Computed values

r2SCAN+rVV10 gives Ca2 F1 Sb1 (Cmce) an energy of formation of -2.3 eV/atom. r²SCAN predicts that Dy2 Ge3 Pt9 (C2/c) has an energy of formation of -0.8 eV/atom. r2SCAN+U predicts that Fe1 Mo2 O8 Tl1 (Pnma) has an energy of formation of -1.8 eV/atom. r²SCAN predicts that Ag3 Sc3 Zr2 (Immm) has an energy of formation of -0.1 eV/atom. r²SCAN gives Sr3MgZn2 (P4/mmm) an energy of formation of -0.1 eV/atom. r²SCAN gives Fe2 Nb1 V1 (P4/mmm) an energy of formation of 0.0 eV/atom. r2SCAN+rVV10 predicts that Ba2 Se2 Sn1 Te2 (P21/m) has an energy of formation of -1.5 eV/atom. r²SCAN gives Sb1 V5 (Cmmm) an energy of formation of -0.1 eV/atom. r²SCAN predicts that Cl2 Ga2 O5 Sr3 (P212121) has an energy of formation of -2.7 eV/atom. r²SCAN predicts that Bi1 Ge1 Rh2 (Pmc21) has an energy of formation of -0.3 eV/atom. r2SCAN+rVV10 predicts that ordered Sr0.5Ca0.5S (P4/nmm) has an energy of formation of -2.5 eV/atom. r²SCAN predicts that As1 Cu2 O5 (Pc) has an energy of formation of -0.9 eV/atom. r2SCAN+rVV10 gives B1 Cs3 P2 (C2/c) an energy of formation of -0.6 eV/atom. r²SCAN gives Hf1 Li2 S1 Se2 (Immm) an energy of formation of -1.6 eV/atom. r²SCAN predicts that Ti2FePt (P4/mmm) has an energy of formation of -0.6 eV/atom. r2SCAN+rVV10 gives SrSnBi (Cm) an energy of formation of -0.6 eV/atom. r²SCAN predicts that Cu3 Ir2 Ti4 (P-3m1) has an energy of formation of -0.5 eV/atom. r2SCAN+rVV10 gives Br9 Cs3 Tl2 (P-3m1) an energy of formation of -1.3 eV/atom. r²SCAN gives Ca5(PO4)3Cl (P63/m) an energy of formation of -3.1 eV/atom. Experimentally, Ca10(PO4)6Cl2 (chloroapatite) has a formation enthalpy of -13272 kJ/mol (298 K, synthetic). r2SCAN+U predicts that La5Ti4O15 (P21/c) has an energy of formation of -3.6 eV/atom. r²SCAN gives Hf1 K3 S8 Sc3 (R-3m) an energy of formation of -2.0 eV/atom. r²SCAN predicts that SrPo(BO3)2 (R-3) has an energy of formation of -2.4 eV/atom. r²SCAN gives NaSiH3 (sodium silanide) (Pnma) an energy of formation of -0.1 eV/atom. r²SCAN gives Ga3 Ir4 Sc1 Y2 (P-4m2) an energy of formation of -0.8 eV/atom.